formula  space group  theory  result
tetragonal CaFeP  P4/nmm  r²SCAN+rVV10  g(EF) 0.11 per eV per atom
Tl3US4  Cmmm  r²SCAN+rVV10  formation energy -0.93 eV atom⁻¹
Fe2PdPt  P4/mmm  DFT (r2SCAN)  magnetic moment per atom 1.78 μB per atom
orthorhombic Sc2HfP  Cmcm  DFT (r2SCAN)  orbital-resolved DOS at EF for Sc 3d (eV⁻¹ per Sc atom) 0.72; orbital-resolved DOS at EF for Hf 5d (eV⁻¹ per Hf atom) 0.79; orbital-resolved DOS at EF for P 3p (eV⁻¹ per P atom) 0.080
tetragonal LaScP  P4/nmm  DFT (r2SCAN)  interband part of Im ε(ω) at a photon energy of 0.5 eV 27; interband part of Im ε(ω) at a photon energy of 0.75 eV 32; interband part of Im ε(ω) at a photon energy of 1 eV 23; interband part of Im ε(ω) at a photon energy of 1.25 eV 15; interband part of Im ε(ω) at a photon energy of 1.5 eV 14; interband part of Im ε(ω) at a photon energy of 2 eV 11
orthorhombic Ti2NbP  Cmcm  DFT (r2SCAN)  interband part of Im ε(ω) at a photon energy of 3 eV 17; interband part of Im ε(ω) at a photon energy of 5 eV 8.9
trigonal Cs3Cu2NpCl9  P-3m1  r²SCAN+U+rVV10  energy above the ground-state hull 39 meV atom⁻¹; volumetric mass density 4.27 g/cm3; E_form (SOC) -1.864 eV atom⁻¹
Hf2Co3Ir  R-3m  DFT (r2SCAN)  orbital-resolved DOS at EF for Hf 5d (eV⁻¹ per Hf atom) 0.50; orbital-resolved DOS at EF for Co 3d (eV⁻¹ per Co atom) 0.61; orbital-resolved DOS at EF for Ir 5d (eV⁻¹ per Ir atom) 0.26
hexagonal La(OH)3  -  DFT (r2SCAN)  electron effective mass for density of states calculations 0.63 mₑ; electron effective density of states (Nc) at 300 K 1.3e+19 per cm³; splitting between the lowest and second-lowest conduction bands 1.13 eV; effective mass of holes 1.3 mₑ; effective hole mass for density of states calculations 1.4 mₑ; effective valence band density of states (300 K) 4.3e+19 per cm³
tetragonal TlPb2Br5  I4/mcm  r²SCAN+rVV10 shifted to the HSE06 gap  n⊥c (λ = 589 nm) 2.52; refractive index along the c axis at 589 nm 2.45
monoclinic FeCuZn4  C2/m  DFT (r2SCAN)  computed electronic band gap 0.00 eV
ScPd9Ag2  P4/mmm  DFT (r2SCAN)  (ρλ)_max (worst transport axis) 12.7 ×10⁻¹⁶ Ω m²